First-principles data

[rev-vdW-DF2] the reaction Ni(CH2CHCH2)2* → Ni(CH2CHCH2)* + CH2CHCH2* on Ni/Si-terminated NiSi(111) precovered with 5.2 Cl per nm², 1.16 nm² cell (remark: the layer rearranges into a higher form than its reference, and a lower one may exist; the search may have missed a lower arrangement of the layer): length of the breaking Ni-C bond in the transition state = 3.08 Å, ν‡ (magnitude of the imaginary frequency, fixed slab) = 73 cm^-1, net Bader charge on the adsorbate in the activated complex = -1.22 e, change in forward activation energy on including zero-point energy = -0.02 eV